Calculated properties

Q: What does PBEsol give for hcp Zn ((112̄0) plane strained biaxially by +1.5%)?
A: The electron-phonon resistivity at 300 K is 8 uOhm cm.
Experimentally, unstrained Zn (hcp, P63/mmc) has a resistivity of 5.92 μΩ cm (293 K).

Task: estimate the r2SCAN result for MgCu2-type ZrW₂ ((110) plane strained biaxially by +1%).
Answer: electron-phonon resistivity at 300 K 12 uOhm cm

Q: What does r2SCAN give for NiAs-type PtSb?
A: The electron-phonon resistivity at 300 K is 18 uOhm cm.

Q: What does PBEsol give for fluorite-type CoSi2 (space group Fm-3m) (+1.5% uniaxial strain along [001], other dimensions held)?
A: The electron-phonon resistivity at 300 K is 10 uOhm cm.
As measured, unstrained CoSi2 (fluorite, Fm-3m) has a resistivity of 15 μΩ cm (298 K, approximate).

Q: What does PBEsol give for Cu3Au-type Pt₃Zn?
A: The electron-phonon resistivity at 300 K is 14 uOhm cm.

Task: estimate the r2SCAN result for face-centered cubic Ir ((001) plane strained biaxially by +3%).
Answer: electron-phonon resistivity at 300 K 6 uOhm cm
In the lab, unstrained Ir (Fm-3m) shows a resistivity of 5.1 μΩ cm (295 K, residual resistivity subtracted).

Task: estimate the PBEsol result for Nb2GaC MAX phase (space group P63/mmc).
Answer: electron-phonon resistivity at 300 K 21 uOhm cm

Task: estimate the PBEsol result for δ′-NbN (space group P6₃/mmc, #194) ((0001) plane strained biaxially by -1.2%).
Answer: electron-phonon resistivity at 300 K 15 uOhm cm
Experimentally, unstrained NbN (phase not stated) has a resistivity of 60 μΩ cm (293 K).

Q: What does PBEsol give for rock-salt ZrC (space group Fm3̄m, #225)?
A: The electron-phonon resistivity at 300 K is 16 uOhm cm.
In the lab, it shows a resistivity of 68 μΩ cm.

Q: What does PBEsol give for hexagonal ordered Zr₀.₅Hf₀.₅N (space group P6̄m2, #187)?
A: The electron-phonon resistivity at 300 K is 15 uOhm cm.

Task: estimate the r2SCAN result for rutile IrO₂ ((001) plane strained biaxially by +2.4%).
Answer: electron-phonon resistivity at 300 K 10 uOhm cm
In experiments on unstrained IrO2 (rutile, P42/mnm), the resistivity is 49 μΩ cm (300 K).

Task: estimate the r2SCAN result for D022 TiAl₃.
Answer: electron-phonon resistivity at 300 K 10 uOhm cm
In the lab, TiAl3 (I4/mmm) shows a resistivity of 20 μΩ cm (film, approximate value).

Q: What does r2SCAN give for tetragonal TaTiC₂ (space group P4/mmm, #123)?
A: The electron-phonon resistivity at 300 K is 15 uOhm cm.

Task: estimate the PBEsol result for hcp Mg (space group P6₃/mmc, #194).
Answer: electron-phonon resistivity at 300 K 4 uOhm cm
Measurements on Mg (P63/mmc) find a resistivity of 4.5 μΩ cm (HCP, 298 K).

Q: What does r2SCAN give for rock-salt LaS (space group Fm3̄m, #225) ((001) plane strained biaxially by -1%)?
A: The electron-phonon resistivity at 300 K is 17 uOhm cm.
Experimentally, unstrained LaS (NaCl type, Fm-3m) has a resistivity of 30 μΩ cm.

Q: What does PBEsol give for body-centered cubic Rb?
A: The electron-phonon resistivity at 300 K is 14 uOhm cm.
When it is measured, the resistivity is 13.1 μΩ cm (bcc, 298 K).